In5P3Bi2 in I-4m2 by r²SCAN => a 4.400 Å, cell length c 31.37 Å
Hf2SiGeO8 in Cmmm by r²SCAN => bulk modulus B_0 251 GPa
ordered W0.5Mo0.5, (001)-oriented film, around 10 Å thick, {211} surface in the parent cubic setting, substitutional V on the outermost W sites by GGA-PBEsol => mean density of states in a window of roughly ±0.2 eV centred on E_F 0.893 states/eV per atom
NbSi2C3 in P3m1, neutral Nb interstitial, 24-atom cell, from the pure elements by SCAN (remark: doubtful: it includes the strain energy of another functional's geometry) => formation energy 4.65 eV